WMoSi4, film, in (100) orientation,, approximately 9 Å in thickness, {110}-oriented in the parent tetragonal frame, tantalum in place of the outermost molybdenum by DFT (PBE) -> vacuum work function 4.10 eV
cubic SrB6(110) surface [#221], 11.9 Å slab by DFT (PBE) (remark: doubtful: the cell isn't fully relaxed) -> vacuum work function 4.80 eV [experimental value: SrB6 (Pm-3m): work function = 2.67 eV (thermionic emitter)]
CaBe2Ge2 [P4/nmm], (100) surface, 7.9 Å film by WC -> vacuum work function 3.87 eV
monoclinic MgPb(001) surface [#12], 5.4 Å slab by RPBE -> vacuum work function 3.85 eV
AlGa2N3 [P-3m1], (10-10) surface, 10.3 Å film by WC -> vacuum work function 5.36 eV
trigonal CoSO [#156], two-dimensional (2D) nanosheet, 2-layer by rev-vdW-DF2 (remark: doubtful) -> vacuum work function 5.70 eV
monoclinic ZrTiSi4(010) surface [#11], 7.3 Å slab by r2SCAN+rVV10 -> vacuum work function 4.48 eV
BaSr, film, in (010) orientation,, thickness ≈ 13 Å, indexed as {110} in the underlying cubic cell, K substituted for the outermost Ba by DFT (PBEsol) -> vacuum work function 2.37 eV